{"compound": "interstitial O near the SiO2/Si(110) interface", "system": "4.8 Å from interface 1 in a-SiO2, bonded to 2 Si for q = 0 and to 2 Si for q = -2", "method": "DFT-HSE06", "remark": "one site in one model; the defect moves or rebonds away from this site; its depth differs with its charge; this method missed its lab check", "isotropic part of the 17O hyperfine tensor at the atom with the largest spin, charge state -1 [MHz]": -18.0}
{"compound": "wurtzite gallium nitride", "system": "nearest-neighbor Mn_Ga–Zn_Ga pair, charge -1, spin 2, about Cs symmetry, nucleus: Ga with 4 N at 1.91 to 1.96 Å, 3.17 Å from the atom with the most spin, mean of 2 alike", "method": "r2SCAN on HSE06 geometries", "⁶⁹Ga quadrupolar coupling constant CQ [MHz]": -7.73, "net spin within the atom's Voronoi cell [electrons]": 0.015}
{"compound": "Si3H8* → SiH3SiH2SiH2* + H* step on CsCl-type RuSi(110) with Ru/Si termination and a tmm precoverage of 2.1 nm⁻²", "system": "0.97 nm² cell, tmm: trimethylenemethane", "method": "RPBE//rev-vdW-DF2", "remark": "the surface itself rearranges; an adsorbate has partly split", "reverse reaction barrier with respect to separately adsorbed products [eV]": 1.55}
{"compound": "monoclinic HfO2(010) between TiN(001) electrodes with 7.5 more O per nm²", "system": "added O atom (bonded to 4 Ti at 1.98 to 2.27 Å; 0.3 Å into the electrode from the electrode's outer plane) at interstitial O (0.3 Å into the electrode from the electrode's outer plane) in a stack", "method": "LAK ΔSCF on r2SCAN geometries", "remark": "atoms' shifts narrowly missed their lab check; one small model of the interface; includes a wider rearrangement of the stack; atoms move off their sites", "Fermi-level-referenced O 1s binding energy (calibrated with one measured line) [eV]": 530.37}
{"compound": "zirconium diboride", "space_group": "P6/mmm, hexagonal", "system": "Cr_i defect", "method": "DFT-r2SCAN", "remark": "not checked against measurements; may not be converged with the cell's size; it pushes an atom of B off its site", "Cr defect formation energy (reference: elemental bulk Cr) [eV]": 9.31}
{"compound": "AlN(0001) with 3/4 ML of F (1 ML = one per top-layer Al atom)", "system": "surface Al atom (bonded to F and 3 N; 1.7 Å below the adsorbate-free surface's top heavy atom; one of 5 alike) beside intact adsorbed SiH2Cl2, surface concentration Γ = 1.00 nm⁻²", "method": "r2SCAN on r2SCAN+rVV10 geometries", "remark": "the slab has an unscreened polarization field; at best metastable, as a reacted form is lower; a bond of the surface opens", "Q_Bader of Al (ground state) [e]": 2.43, "q_Bader(Al) with the core hole (hole charge included) [e]": 2.79, "CLS_max − CLS_min for Al 2p3/2 over like atoms (initial state) [eV]": 0.40}
{"compound": "zinc-blende GaAs", "space_group": "F-43m", "system": "Ga on As's site next to Ga on As's site, charge -1, spin 1/2, about C1 symmetry, nucleus: As with 4 Ga at 2.45 to 2.49 Å, 4.14 Å from the atom with the most spin", "method": "PBEsol on HSE06 geometries", "remark": "sensitive to the k-mesh", "net spin within the atom's Voronoi cell [electrons]": 0.036}
{"compound": "reaction SiCl* → Cl* + Si* on Ni-terminated δ-Ni2Si(100) (axes b < a < c) precovered with 15.3 Si per nm²", "system": "surface cell area 1.05 nm²", "method": "harmonic transition-state theory on optB88-vdW//rev-vdW-DF2", "remark": "the same calculation in rev-vdW-DF2 missed its lab check on clean surfaces' barriers; the surface itself rearranges; the barrier may be too high, as the path starts above the reactants' lowest state", "log₁₀ of the forward rate constant kf (s⁻¹) at 200 °C": 3.4, "log₁₀ of the forward rate constant kf (s⁻¹) at 300 °C": 5.1, "log₁₀ of the forward rate constant kf (s⁻¹) at 400 °C": 6.3}